First-principles data

formula; symmetry; case; method; remark; defect formation enthalpy ΔHf [eV]
Chevrel-phase YMo₆S₈; R3̄, rhombohedral; neutral interstitial Y, relative to the pure elements, supercell of 30 atoms; PET-MAD-S 1.6 (machine-learned potential); -; -1.16
In5AsSb4; Cm; neutral In-on-Sb antisite (site 2 of 4), 30-atom cell, from the pure elements; r2SCAN; doubtful; 1.51